DFT results

HSE06+D3(BJ) predicts that InSbS$_{3}$ (space group Cmc2$_{1}$, No. 36) (uniaxial strain ε = -2.4% along [010]) has a lowest optical phonon at the zone centre (negative if imaginary) of 36.08 cm⁻¹.
DFT-r2SCAN predicts that MgAs$_{2}$ (space group I4$_{1}$22, No. 98) (3 GPa) has a lowest optical phonon at the zone centre (negative if imaginary) of 82.38 cm⁻¹, a mean lattice thermal conductivity at 300 K of 6.025 W/(m K), a lattice thermal conductivity across the c axis at 300 K of 5.113 W/(m K), a lattice thermal conductivity along the c axis at 300 K of 7.849 W/(m K) and a mean lattice thermal conductivity at 300 K with a single isotope of each element of 6.067 W/(m K).
DFT-r2SCAN gives In$_{5}$As$_{3}$Sb$_{2}$ (space group Imm2, No. 44) a lowest optical phonon at the zone centre (negative if imaginary) of 38.06 cm⁻¹, a mean lattice thermal conductivity at 300 K of 10.87 W/(m K) and a mean lattice thermal conductivity at 300 K with a single isotope of each element of 10.90 W/(m K).
DFT-r2SCAN predicts that MgZnTe2 (space group I-42d) (+1% biaxial strain in the (110) plane, other dimensions held) has a lowest optical phonon at the zone centre (negative if imaginary) of 59.11 cm⁻¹.
PET-OMat-S (machine-learned potential) gives Nb$_{2}$CrMn (space group Fm$\bar{3}$m, No. 225) a lowest optical phonon at the zone centre (negative if imaginary) of 228.7 cm⁻¹.
DFT-PBEsol gives LiCuAl2Se4 (space group I-4) a lowest optical phonon at the zone centre (negative if imaginary) of 63.94 cm⁻¹, a mean electronic relative permittivity of 6.573, a long-wavelength refractive index (mean over directions) of 2.564 and a birefringence (extraordinary less ordinary index) of -0.013.
DFT-HSE06 gives Ag$_{2}$CdZrS$_{4}$ (space group I$\bar{4}$2m, No. 121) (under biaxial strain of -1% in the (100) plane) a lowest optical phonon at the zone centre (negative if imaginary) of 40.39 cm⁻¹.
SevenNet-l3i5 (machine-learned potential) predicts that SrAg$_{5}$Ga (space group I$\bar{4}$m2, No. 119) has a lowest optical phonon at the zone centre (negative if imaginary) of 27.01 cm⁻¹.
DFT-HSE06 gives VCr3B2 (space group Fmm2) (+1.6% uniaxial strain along [001], other dimensions held) a lowest optical phonon at the zone centre (negative if imaginary) of -159.3 cm⁻¹.
DFT-PBEsol gives In$_{2}$SbTe (space group P4/mmm, No. 123) a lowest optical phonon at the zone centre (negative if imaginary) of 21.22 cm⁻¹.
DFT-HSE06 predicts that CaYSn$_{2}$ (space group P4/mmm, No. 123) has a lowest optical phonon at the zone centre (negative if imaginary) of 85.31 cm⁻¹.
DFT-r2SCAN predicts that MgSe$_{2}$ (space group R$\bar{3}$m, No. 166) (under biaxial strain of +3.6% in the (0001) plane) has a lowest optical phonon at the zone centre (negative if imaginary) of 83.14 cm⁻¹.
DFT (LDA) gives GaSF (space group R3m) (at 6 GPa) a lowest optical phonon at the zone centre (negative if imaginary) of 129.5 cm⁻¹.
DFT-PBEsol gives α-Co (space group P6$_{3}$/mmc, No. 194) (uniaxial strain ε = +1% along [1$\bar{1}$00]) a lowest optical phonon at the zone centre (negative if imaginary) of 162.0 cm⁻¹.
optB88-vdW gives F (space group P21/c) a lowest optical phonon at the zone centre (negative if imaginary) of 93.67 cm⁻¹.
DFT-PBEsol gives BaSiF$_{6}$ (space group R$\bar{3}$m, No. 166) (uniaxial strain ε = +3% along [0001]) a lowest optical phonon at the zone centre (negative if imaginary) of 19.57 cm⁻¹.